Calculated properties

Within r²SCAN+rVV10, a surface N atom (bonded to 2 H, and to C of the adsorbate; donating an H bond to O; 1.7 Å above the adsorbate-free surface's top heavy atom) beside reacted CoCp(CO)2 (turned into C7H7CoNO2 (with NH2 from the slab, on Hf)) on aminated m-HfO2(001) with 3.8 bridging NH2/nm² and 3.8 bridging OH/nm² (coverage 0.95 per nm²) (remark: the surface is metastable, as it has a lower form; other products may be lower) is found to have a minimum bond distance r_min(N–H) of 1.00 Å, a maximum N–H bond length of 1.02 Å, a bond length between surface N and adsorbate C of 1.33 Å and a H···A contact length of the donated hydrogen bond (A = O) of 2.09 Å.
Within r²SCAN+rVV10, a surface N atom (bonded to 2 H, and to Ru of the adsorbate; 0.7 Å above the adsorbate-free surface's top heavy atom) beside reacted RuO4 (turned into H2NO4Ru (with NH2 from the slab, on Si)) on amorphous Si2N2O with 1.7 NH2, 3.4 OH and 3.4 NH per nm² (coverage 0.85 per nm²) (remark: one small patch, and a learned potential made the glass; the surface is metastable, as it has a lower form; other products may be lower) is found to have a minimum bond distance r_min(N–H) of 1.01 Å, a maximum N–H bond length of 1.02 Å and a bond length between surface N and adsorbate Ru of 1.90 Å.
A surface N atom (bonded to 3 H and Ga; donating an H bond to F, donating an H bond to N; 0.1 Å above the adsorbate-free surface's top heavy atom) beside reacted HF (split into F (with no bond to the surface) and H (on N)) on GaN(10-10) with one NH2 on each surface Ga atom and one H on each surface N atom (coverage 1.01 per nm²) was studied in r²SCAN+rVV10 (remark: other products may be lower), where its minimum bond distance r_min(N–H) equals 1.01 Å, its maximum N–H bond length equals 1.09 Å, its length of the N–Ga bond equals 1.97 Å, its H···A contact length of the donated hydrogen bond (A = N) equals 1.98 Å and its H···A contact length of the donated hydrogen bond (A = F) equals 1.44 Å.